Simulation summary

polar orthorhombic (Pca21) ZrO2 with Co on 3.12% of the cation sites and compensating vacancies on 1.56% of the O sites, stress-free, one quasi-random Zr31CoO63 cell, uniform polarization reversal with oxygen crossing the cation planes, through Pbcm / DFT (PBEsol) (remark: not checked against measurements) / ΔE_sw (switching barrier): 126.6 meV per formula unit / ΔE between final and initial polarization states, E_final − E_initial, with dopants kept on their original sites: 0.0 meV per formula unit / ferroelectric polarization P_s along c, half of the total reversal 2P_s: 65.8 μC/cm²